{"compound": "SrCoB", "space_group": "P4/nmm", "method": "r²SCAN+rVV10", "ρ × λ (worst axis) [×10⁻¹⁶ Ω m²]": 73.9}
{"compound": "BaAg2Cl6", "space_group": "Immm", "method": "r²SCAN+rVV10", "ρ × λ (worst axis) [×10⁻¹⁶ Ω m²]": 67.0}
{"compound": "Rh5In4Sn", "space_group": "P4/mmm", "method": "r²SCAN", "ρ × λ (worst axis) [×10⁻¹⁶ Ω m²]": 17.2}
{"compound": "Sc4AlSnN2", "space_group": "P-6m2", "method": "r²SCAN", "ρ × λ (worst axis) [×10⁻¹⁶ Ω m²]": 68.2}
{"compound": "SrFe4Sn6", "space_group": "Fmm2", "method": "r²SCAN", "ρ × λ (worst axis) [×10⁻¹⁶ Ω m²]": 28.6, "transport spin polarization P_t [%]": 66}
{"compound": "Y6C3Se2", "space_group": "C2/m", "method": "r²SCAN", "ρ × λ (worst axis) [×10⁻¹⁶ Ω m²]": 47.6, "transport spin polarization P_t [%]": 9}
{"compound": "Ba2Pd2Cu", "space_group": "C2/c", "method": "r²SCAN", "ρ × λ (worst axis) [×10⁻¹⁶ Ω m²]": 50.5}
{"compound": "Ag6In3Al", "space_group": "P21/m", "method": "r²SCAN", "ρ × λ (worst axis) [×10⁻¹⁶ Ω m²]": 15.1}
{"compound": "TaRhIrPd", "space_group": "Pmmm", "method": "r²SCAN", "ρ × λ (worst axis) [×10⁻¹⁶ Ω m²]": 12.1}
{"compound": "YPd2Ga", "space_group": "Pnma", "method": "r²SCAN", "ρ × λ (worst axis) [×10⁻¹⁶ Ω m²]": 22.8}
{"compound": "SrRhCuIn", "space_group": "R3m", "method": "r²SCAN", "ρ × λ (worst axis) [×10⁻¹⁶ Ω m²]": 33.0}
{"compound": "Ba2Rh4Sn3Sb", "space_group": "P-4m2", "method": "r²SCAN", "ρ × λ (worst axis) [×10⁻¹⁶ Ω m²]": 89.2, "transport spin polarization P_t [%]": 4}